{"compound": "[MoOF3(OH)2]2- (solvent: water)", "system": "spin-1/2 octahedral complex", "method": "B3LYP-D4/C-PCM with 12 explicit outer waters", "mean bond length from Mo to F [Å]": 2.059, "mean bond length from Mo to oxo [Å]": 1.709, "mean bond length from Mo to hydroxide [Å]": 1.964, "number of hydrogen bonds donated to the outer waters": 2, "number of hydrogen bonds accepted from the outer waters": 8}
{"compound": "aqueous [MoOF2(OH)(H2O)2] complex", "system": "spin-1/2 octahedral complex", "method": "B3LYP-D4/C-PCM with 12 explicit outer waters", "mean bond length from Mo to F [Å]": 1.970, "mean bond length from Mo to oxo [Å]": 1.686, "mean bond length from Mo to hydroxide [Å]": 1.941, "mean bond length from Mo to water [Å]": 2.212, "number of hydrogen bonds donated to the outer waters": 5, "number of hydrogen bonds accepted from the outer waters": 4}
{"compound": "aqueous [MoF5(H2O)]⁻", "system": "octahedral, triplet", "method": "B3LYP-D4/C-PCM with 12 explicit outer waters", "mean bond length from Mo to F [Å]": 1.957, "mean bond length from Mo to water [Å]": 2.121, "number of hydrogen bonds donated to the outer waters": 2, "number of hydrogen bonds accepted from the outer waters": 5}
{"compound": "[MoF(OH)(H2O)4]⁺(aq)", "system": "quartet state, octahedral geometry", "method": "B3LYP-D4/C-PCM with 12 explicit outer waters", "mean bond length from Mo to F [Å]": 2.008, "mean bond length from Mo to hydroxide [Å]": 2.067, "mean bond length from Mo to water [Å]": 2.185, "number of hydrogen bonds donated to the outer waters": 9, "number of hydrogen bonds accepted from the outer waters": 5}
{"compound": "aqueous [MoF3(H2O)3]", "system": "octahedral, quartet", "method": "B3LYP-D4/C-PCM with 12 explicit outer waters", "mean bond length from Mo to F [Å]": 2.047, "mean bond length from Mo to water [Å]": 2.161, "number of hydrogen bonds donated to the outer waters": 6, "number of hydrogen bonds accepted from the outer waters": 4}
{"compound": "aqueous [MoO3F(H2O)2]⁻", "system": "octahedral, singlet", "method": "B3LYP-D4/C-PCM with 12 explicit outer waters", "mean bond length from Mo to F [Å]": 2.083, "mean bond length from Mo to oxo [Å]": 1.745, "mean bond length from Mo to water [Å]": 2.306, "number of hydrogen bonds donated to the outer waters": 4, "number of hydrogen bonds accepted from the outer waters": 7}
{"compound": "aqueous [MoF(H2O)5]²⁺", "system": "octahedral, quartet", "method": "B3LYP-D4/C-PCM with 12 explicit outer waters", "mean bond length from Mo to F [Å]": 2.016, "mean bond length from Mo to water [Å]": 2.158, "number of hydrogen bonds donated to the outer waters": 10, "number of hydrogen bonds accepted from the outer waters": 4}